Simulation summary

compound  space group  functional  result  expt.
Fr3CrF5  P4/mbm  r2SCAN+U  volumetric mass density 6.48 g/cm3; energy relative to the most stable decomposition products 41 meV/atom  -
PaMnSi2  Cmcm  r2SCAN  volumetric mass density 8.35 g/cm3; energy relative to the most stable decomposition products 11 meV/atom; cohesive energy of the solid 5.26 eV/atom; density of states at the Fermi energy 0.85 per eV per atom  -
lepidocrocite (FeO(OH))  Cmc21  r2SCAN+U  volumetric mass density 3.95 g/cm3; energy relative to the most stable decomposition products 25 meV/atom  density = 3.961 g/cm³ (lepidocrocite, X-ray)
Cs3Ra2SbBr4  R-3m  r2SCAN+rVV10  volumetric mass density 4.62 g/cm3; energy relative to the most stable decomposition products 32 meV/atom; cohesive energy of the solid 3.32 eV/atom  -
Cs2PtP2  Cmcm  PBE  volumetric mass density 5.22 g/cm3; energy relative to the most stable decomposition products 258 meV/atom; cohesive energy of the solid 3.09 eV/atom; density of states at the Fermi energy 0.88 per eV per atom  -
K2Hg3Se4  Pbcn  r2SCAN+rVV10  volumetric mass density 6.34 g/cm3; energy relative to the most stable decomposition products -29 meV/atom; cohesive energy of the solid 2.36 eV/atom  density = 6.42 g/cm³ (orthorhombic, 153 K, X-ray density)
VTc3Ru2Rh2  Pmm2  r2SCAN  volumetric mass density 11.38 g/cm3; energy relative to the most stable decomposition products 77 meV/atom; cohesive energy of the solid 6.02 eV/atom; density of states at the Fermi energy 0.96 per eV per atom  -
CuSeO4  P4/n  r2SCAN  volumetric mass density 3.87 g/cm3; energy relative to the most stable decomposition products 43 meV/atom; cohesive energy of the solid 3.61 eV/atom  -
Cu2MnO4  P21  r2SCAN  volumetric mass density 6.03 g/cm3; energy relative to the most stable decomposition products 41 meV/atom; cohesive energy of the solid 4.45 eV/atom  -
TiSi2-type RuAl2  -  PBE  volumetric mass density 6.11 g/cm3; cohesive energy of the solid 5.23 eV/atom  density = 6.206 g/cm³ (X-ray)
LaPt2Sn2  P21/m  r2SCAN  volumetric mass density 11.17 g/cm3; energy relative to the most stable decomposition products -36 meV/atom; cohesive energy of the solid 5.35 eV/atom; density of states at the Fermi energy 0.49 per eV per atom  -
CuNi3MnO5  Cm  r2SCAN+U  volumetric mass density 6.44 g/cm3; energy relative to the most stable decomposition products 75 meV/atom  -
LiNpO3  Cmcm  r2SCAN  volumetric mass density 8.24 g/cm3; energy relative to the most stable decomposition products 147 meV/atom; cohesive energy of the solid 5.80 eV/atom  -
LuTa3B5  Cmcm  PBE  volumetric mass density 12.76 g/cm3; energy relative to the most stable decomposition products 15 meV/atom; cohesive energy of the solid 7.41 eV/atom; density of states at the Fermi energy 0.20 per eV per atom  -
CoMnPN3  Cc  r2SCAN+rVV10  volumetric mass density 4.94 g/cm3; energy relative to the most stable decomposition products -17 meV/atom; cohesive energy of the solid 4.91 eV/atom  -
CuZnBS3  Cc  r2SCAN  volumetric mass density 4.12 g/cm3; energy relative to the most stable decomposition products 27 meV/atom; cohesive energy of the solid 4.00 eV/atom  -